Y3MgNi14 (#160) by r2SCAN + SOC => magnetic anisotropy constant -0.047 MJ/m³, magnetic anisotropy energy -0.0051 meV per magnetic atom
Zr3CoRu2 (#123) by r2SCAN + SOC => magnetic anisotropy constant 0.0079 MJ/m³, magnetic anisotropy energy 0.0050 meV per magnetic atom
alpha-quartz-type GaAsO4 (P3121), holes by r2SCAN + SOC (remark: The holes are so heavy that they may hop rather than move in bands, which the calculation assumes) => highest power factor over relaxation time (900 K) 11 ×10¹⁰ W/(m K² s)
Ce3AuS6 (#36), 197Au Mössbauer spectrum by r2SCAN => quadrupole splitting (Au) -1.11 mm/s, field gradient Vzz (Au) -10.2 ×10²¹ V/m², field gradient's asymmetry (Au) 0.39
GdCl3 (#63) by r2SCAN + SOC => magnetic anisotropy constant 0.31 MJ/m³, magnetic anisotropy energy 0.19 meV per magnetic atom
HfNiPt (P4/nmm) by r2SCAN => field gradient Vzz (Hf) -1.84 ×10²¹ V/m², quadrupole coupling size (Hf) 150 MHz, highest NQR line (Hf) 32.2 MHz
Mn2Ir5SnB2 (P4/mbm) by r2SCAN => field gradient's asymmetry (B) 0.26
LaIrCN (#129) by r2SCAN => field gradient Vzz (Ir) 12.9 ×10²¹ V/m², field gradient's asymmetry (Ir) 0.00
SrZn (#63) by r2SCAN => resistivity times mean free path along worst axis 59.8 ×10⁻¹⁶ Ω m²
Ba6Te3SeS2 (#12), S_Te defect, Wyckoff site 4g, x = 0, y = 0.34, z = 0, growth conditions minimizing the defect's E_form by r2SCAN+rVV10 with HSE06 band edges => formation energy with Fermi level in mid gap 0.15 eV
RbCl2F8 (#12) by HSE06 => sizes of the largest moments within atomic spheres (Cl) 0.13 μB, sizes of the largest moments within atomic spheres (F) 0.11 μB
La2Rh3AuSn4 (#115) by r2SCAN => field gradient Vzz (Au) 4.05 ×10²¹ V/m², field gradient's asymmetry (Au) 0.00